Crystal & Space group & Case & Method & Remark & Result \\
\hline
RuTaLiSi & F-43m, No. 216 & (110) surface plane, slab thickness = 10.6 Å & DFT-PBEsol & - & work function Φ 3.68 eV \\
Pt$_{4}$Mo & I4/m, No. 87 & (100) surface plane, slab thickness = 6.2 Å & HISS & doubtful: it includes the strain energy of another functional's geometry & E$_{surf}$ 2.91 J/m2 \\
Pt4Cu3Al & C2/m & Au substituting for Pt, 1 in 16 & DFT-PBEsol & - & density of states N(E) averaged over approximately E$_{F}$ ± 0.4 eV 0.419 states/eV per atom \\
CrTi$_{2}$CN$_{2}$ & Immm, No. 71 & (001) surface plane, slab thickness = 13.3 Å & DFT-PBEsol & - & density of states N(E) averaged over approximately E$_{F}$ ± 0.2 eV 0.545 states/eV per atom; spin polarization around the Fermi energy 25.90 %; maximum site-projected spin moment 1.716 μ_B \\